Simulation summary

| Formula | Case | Method | Remark | Molecular adsorption energy (negative if bound) [eV] |
|---|---|---|---|---|
| clean TiN(100) surface | bis(tert-butylimido)bis(dimethylamido)molybdenum adsorbed on a full inhibitor layer of aniline (bound by aniline → C6H6N* + ½ H2; 4.5 per nm²), less one molecule per cell,, A = 1.78 nm² per cell | r2SCAN+rVV10 | not checked against measurements | -0.74 |
| hydroxylated monoclinic ZrO₂ (1̄11) surface with a bridging OH density of 4.5 nm⁻² | tricarbonyl(trimethylenemethane)ruthenium adsorbed on a full inhibitor layer of acetylacetone (enol) (bound by Hacac + OH* → C5H7O2* + H2O; 3.0 per nm²), A = 1.33 nm² per cell | r2SCAN+rVV10 | not checked against measurements | -0.47 |
| amorphous SiO2 with 4.1 OH per nm² | RuO4 adsorbed on a full inhibitor layer of HCOOH (bound by HCOOH + OH* → CHO2* + H2O; 4.1 per nm²), 1.45 nm² cell | optB88-vdW//r2SCAN+rVV10 | not checked against measurements; one patch of a glass that a learned potential made; the slab has a lower form | -0.75 |
| OH-terminated monoclinic HfO₂(1̄11) (2.3 terminal and 2.3 bridging OH nm⁻²) | HfCl4 adsorbed, A = 1.31 nm² per cell | r2SCAN+rVV10 | not checked against measurements | -3.03 |
| a-Si₃N₄ with 4.3 NH₂/nm² and 4.3 NH/nm² | MoO2Cl2 adsorbed on a full inhibitor layer of benzotriazole (bound by benzotriazole + NH2* → C6H4N3* + NH3; 3.4 per nm²), less one molecule per cell,, A = 1.16 nm² per cell | rev-vdW-DF2//r2SCAN+rVV10 | not checked against measurements; one patch of a glass that a learned potential made; the slab has a lower form | -1.01 |
| bare Ru(0001) | bis(ethylcyclopentadienyl)ruthenium adsorbed on a full inhibitor layer of benzenethiol (bound by PhSH → C6H5* + S* + ½ H2; 1.9 per nm²), less one molecule per cell,, 1.57 nm² cell | r2SCAN+rVV10 | not checked against measurements; the inhibitors move aside, over an unknown barrier | -1.64 |
| bare Mo(110) | MoCl5 adsorbed on a full inhibitor layer of 2,2,6,6-tetramethyl-3,5-heptanedione (enol) (bound by Hthd → C11H19O2* + ½ H2; 1.3 per nm²), 1.54 nm² cell | r2SCAN+rVV10 | not checked against measurements | -6.24 |
| clean (110) surface of tungsten | Mo(CO)6 adsorbed on a full inhibitor layer of octylphosphonic acid (bound by OctPO3H2 → PC8H18O3* + ½ H2; 5.4 per nm²), less one molecule per cell,, A = 1.48 nm² per cell | r2SCAN+rVV10 | not checked against measurements; includes a rearrangement of the surface; the reference layer relaxed to a lower form | -0.54 |
| OH-terminated amorphous Al₂O₃ (7.2 OH nm⁻²) | bis(ethylbenzene)molybdenum adsorbed on a full inhibitor layer of (dimethylamino)trimethylsilane (bound by SiMe3(NMe2) + H* → SiC3H9* + C2H7N; 2.7 per nm²), A = 1.11 nm² per cell | HSE06-D3(BJ)//r2SCAN+rVV10 | not checked against measurements; crowded by its periodic images; one patch of a glass that a learned potential made; the slab has a lower form | -0.92 |
| clean (111) surface of copper | (cyclopentadienyl)tris(dimethylamido)hafnium adsorbed on a full inhibitor layer of hexafluoroacetylacetone (enol) (bound by Hhfac → C5HO2F6* + ½ H2; 2.7 per nm²), less one molecule per cell,, A = 1.48 nm² per cell | rev-vdW-DF2//r2SCAN+rVV10 | not checked against measurements; the inhibitors move aside, over an unknown barrier | -0.91 |
| AlN(0001) with 0.75 ML NH₂ and 0.25 ML NH₃ on the surface Al atoms, after the reaction N-H* + MoF₆ → N-MoF₅* + HF | H2 adsorbed, A = 1.00 nm² per cell | ωB97M-V//r2SCAN+rVV10 | not checked against measurements; the polar slab has an unscreened field; the precursor's own reaction is doubtful; the reference surface relaxed to a lower form | -0.11 |
| OH-terminated amorphous Ta₂O₅ (4.7 OH nm⁻²) | MoCl5 adsorbed on a full inhibitor layer of ethanol (bound by EtOH + OH* → C2H5O* + H2O; 4.7 per nm²), A = 1.27 nm² per cell | rev-vdW-DF2//r2SCAN+rVV10 | not checked against measurements; it binds more strongly between the inhibitors; one patch of a glass that a learned potential made; the slab has a lower form | -0.47 |